compound	space group	system	theory	isotropic hyperfine coupling constant for ⁹Be [MHz]	dipolar hyperfine coupling constant T of ⁹Be (A∥ = a_iso + 2T) [MHz]	quadrupole interaction constant eQV_zz/h for ⁹Be [MHz]	quadrupolar asymmetry parameter η_Q	∫(ρ↑ − ρ↓) dV over the atom's Voronoi cell [electrons]	site-projected net spin of s character (PAW sphere) [electrons]
β-Ga2O3	C2/m	Be on Ga's site next to Zr on Ga's site, charge +1, spin 1/2, on the Ga site with 4 O at a mean 1.84 Å and the Ga site with 6 O at a mean 2.00 Å, about C1 symmetry, nucleus: Be with 4 O at 1.60 to 1.87 Å, part of the defect, 1.87 Å from the atom with the most spin	HSE06	2.75	-1.19	1.00	0.42	-0.006	-0.002